{"formula": "monoclinic HfO2(-111) hydroxylated to 2.3 bridged and 2.3 terminal OH groups/nm²", "case": "S atom (in ClOS; bonded to O and Cl, and to O of the surface) of reacted SOCl2 (split into ClOS (on Hf and O) and Cl (on Hf)), adsorbate coverage of 0.76 per nm²", "xc": "PBEsol ΔSCF on r²SCAN+rVV10 geometries", "remark": "its lab check passed, but had no case like this; other products may be lower; less sure, as electrons probably drifted into a level that the hole pulls down", "core-level S 2p3/2 binding energy (from the vacuum level of the adsorbate-free surface, calibrated to one measured line) [eV]": 172.27}
{"formula": "bare Ru(0001) surface", "case": "S atom (bonded to 3 Ru of the surface) of reacted COS (split into CO (on Ru) and S (on Ru)), adsorbate coverage of 0.99 per nm²", "xc": "PBEsol ΔSCF on r²SCAN+rVV10 geometries", "remark": "its lab check passed, but had no case like this; other products may be lower", "core-level S 2p3/2 binding energy (from the Fermi level, calibrated to one measured line) [eV]": 161.68}